[GGA-PBEsol] La₂YPt₄Ga₃ (C222): density of states within about 0.4 eV of the Fermi level = 0.653 states/eV per atom
[r²SCAN] Ca₂Pd₄PAs₃ (P-4m2), neutral Caᵢ, 40-atom supercell: density of states within about 0.4 eV of the Fermi level = 0.358 states/eV per atom
[AM05] V2Cr3 (I4/mmm): density of states within about 0.4 eV of the Fermi level = 0.777 states/eV per atom
[r²SCAN] Zr2TiMoC4 (P-1), Ge substituting for C (next to 2 Mo, 1 Ti and 3 Zr), 1 in 16: density of states within about 0.4 eV of the Fermi level = 0.300 states/eV per atom
[GGA-PBEsol] Ag₈P (I4/mmm), neutral Pᵢ, 27-atom supercell: density of states within about 0.4 eV of the Fermi level = 0.273 states/eV per atom
[HSEsol] Sr2Pd4GeBi3 (P-4m2): density of states within about 0.4 eV of the Fermi level = 0.412 states/eV per atom
[r²SCAN] CaPtGa₅ (P4/mmm), Al_Ga (12-fold site), 1 of 20 replaced: density of states within about 0.4 eV of the Fermi level = 0.280 states/eV per atom
[LDA] Ta₃Au₂ (I4/mmm), neutral V_Au, 25-atom supercell: density of states within about 0.4 eV of the Fermi level = 0.632 states/eV per atom
[GGA-PBEsol] Ir2Rh (P4/mmm), neutral Rh vacancy, 54-atom cell: density of states within about 0.4 eV of the Fermi level = 1.059 states/eV per atom
[r²SCAN] Ba₂SrAu₆ (P-31m), neutral Sr_Ba, 27-atom supercell (remark: doubtful: the average over energy may be far from the value at the Fermi level itself, and can even change the other way): density of states within about 0.4 eV of the Fermi level = 0.320 states/eV per atom
[LDA] LaIr₂B₂N (I4/mmm), Pb_Ir, 1 of 10 replaced: density of states within about 0.4 eV of the Fermi level = 0.320 states/eV per atom
[LDA] Fe2Si3 (P-3m1): density of states within about 0.4 eV of the Fermi level = 0.633 states/eV per atom
[r²SCAN] TaNbMo2C2 (P3m1), W substituting for Ta, 1 in 4: density of states within about 0.4 eV of the Fermi level = 0.381 states/eV per atom
[HSE] ordered Y₃In₀.₇₅Al₀.₂₅ (P4/mmm), neutral V_In (site 1 of 2), 32-atom supercell: density of states within about 0.4 eV of the Fermi level = 1.167 states/eV per atom
[rev-vdW-DF2] Al (aluminum) (I4/mmm), Mg_Al, 1 of 36 replaced: density of states within about 0.4 eV of the Fermi level = 0.379 states/eV per atom
[HSE] TiNb₂Ru₄Al (R-3m), Pb_Al, 1 of 4 replaced: density of states within about 0.4 eV of the Fermi level = 0.301 states/eV per atom
[HISS] D019 Fe₃Ga, Au_Ga, 1 of 6 replaced: density of states within about 0.4 eV of the Fermi level = 0.335 states/eV per atom, spin polarisation near the Fermi level = -28.16 %, net spin moment of the cell = 53.49 μB, largest spin moment on one atom = 3.231 μB
[GGA-PBEsol] IrNi2 (I4/mmm), Pt substituting for Ir, 11.1% Pt: density of states within about 0.4 eV of the Fermi level = 1.715 states/eV per atom
[GGA-PBEsol] Ru₆Al₅P (C2/m): density of states within about 0.4 eV of the Fermi level = 0.577 states/eV per atom
[HSE] FeCoNi2B2 (Cm), Ir substituting for Co, 1 in 6: density of states within about 0.4 eV of the Fermi level = 0.242 states/eV per atom, spin polarisation near the Fermi level = -6.85 %, largest spin moment on one atom = 3.230 μB
[GGA-PBEsol] Rh₆BSn₄ (P6₃/mmc), P_B, 1 of 4 replaced: density of states within about 0.4 eV of the Fermi level = 0.301 states/eV per atom
[GGA-PBEsol] Y₈As₃PS₃ (R-3m), neutral P_S, 30-atom supercell: density of states within about 0.4 eV of the Fermi level = 0.359 states/eV per atom
[LDA] Au₆InSn₃ (Cmc2₁), neutral V_Sn (5-fold site), 40-atom supercell: density of states within about 0.4 eV of the Fermi level = 0.360 states/eV per atom
[HSE] LaAuAs (P3m1): density of states within about 0.4 eV of the Fermi level = 0.415 states/eV per atom
[GGA-PBEsol] Sc8InS4 (I4/m), neutral S vacancy, 26-atom cell: density of states within about 0.4 eV of the Fermi level = 0.785 states/eV per atom
[HSE] Ca₂LaAlN (P2/m): density of states within about 0.4 eV of the Fermi level = 0.592 states/eV per atom
[r²SCAN] La3Au3Zn8 (P-1), neutral Zn-on-La antisite (17-fold site), 28-atom cell: density of states within about 0.4 eV of the Fermi level = 0.453 states/eV per atom
[r2SCAN+rVV10] Ca₆FeN₅ (P6₃/mcm), neutral Fᵢ, 24-atom supercell (remark: doubtful: the average over energy may be far from the value at the Fermi level itself, and can even change the other way): density of states within about 0.4 eV of the Fermi level = 0.130 states/eV per atom, spin polarisation near the Fermi level = 83.18 %
[r²SCAN] D019 PuGa₃, Zn_Ga, 1 of 18 replaced (remark: not the ground state): density of states within about 0.4 eV of the Fermi level = 0.755 states/eV per atom, spin polarisation near the Fermi level = 49.92 %, net spin moment of the cell = 30.91 μB, largest spin moment on one atom = 5.022 μB
[SCAN+rVV10] MgTi₂Pd₄Zn (R-3m): density of states within about 0.4 eV of the Fermi level = 0.728 states/eV per atom
[GGA-PBEsol] YSc₃Cu₄ (P4/mmm), neutral V_Sc (site 3 of 3), 32-atom supercell: density of states within about 0.4 eV of the Fermi level = 0.822 states/eV per atom
[TM] PdSi (palladium monosilicide) (P4/nmm): density of states within about 0.4 eV of the Fermi level = 0.271 states/eV per atom